First-principles data

monoclinic titanium disulfide (TiS2) in C2/m by r2SCAN+D3(BJ) -> shortest distance from Ti to another atom 2.172 Å